Computed values

Mo2RhAgO8 (P-3m1); r2SCAN; mean Bader basin volume (Ag): 18.5 Å³; mean Bader basin volume (Rh): 11.4 Å³; mean Bader basin volume (Mo): 11.2 Å³; mean Bader basin volume (O): 15.5 Å³
C9H14N3O10S3Sm (P-1); r2SCAN+rVV10; mean Bader basin volume (N): 14.9 Å³; mean Bader basin volume (H): 3.4 Å³; mean Bader basin volume (Sm): 14.4 Å³; mean Bader basin volume (C): 6.6 Å³; mean Bader basin volume (O): 16.2 Å³; mean Bader basin volume (S): 25.2 Å³
InBeTlF4 (P21/m); r2SCAN; electrons per atom (filled shells, Tl 6s): 1.8; band centre from the valence band top (filled shells, Tl 6s): -4.49 eV; electrons per atom (filled shells, Tl 6p): 0.5; band centre from the valence band top (filled shells, Tl 6p): -5.04 eV; electrons per atom (filled shells, In 5s): 1.5; band centre from the valence band top (filled shells, In 5s): -2.78 eV
K4Si23 clathrate; r2SCAN; mean Bader charge (K): 0.76 e; mean Bader charge (Si): -0.13 e
Na2Si3P3 (C2/m); r2SCAN; hole mass (along a): 0.29 m_e; hole mass (along b): 1.4 m_e
Sn2Ti2ZnO7 (C2/c); r2SCAN+rVV10; calculated least direct gap: 3.25 eV; calculated band gap with spin-orbit coupling: 3.12 eV
Ba5Sb2P (C2/c); r2SCAN+rVV10; calculated band gap: 0.00 eV
C9H12F9OP (R3c); r2SCAN+rVV10; mean electron mass: 1.20 electron masses